We ran PBEsol on Sn2BiScSe2S3 (Cm, #8) and found that its mean bond length between the Sc site and its 6 nearest neighbours is 2.684 angstrom.

We ran PBEsol on Sc6GeTe3Se2 (C2/m) and found that its mean bond length between the Sc site and its 6 nearest neighbours is 2.814 angstrom.

We ran r²SCAN on Zn2ScAl3O8 (Cm, #8) and found that its mean bond length between the Sc site and its 6 nearest neighbours is 2.136 angstrom.

When Sc2Si2O7 (P21/c, #14) is calculated with r²SCAN, the mean bond length between the Sc site and its 6 nearest neighbours is 2.133 angstrom.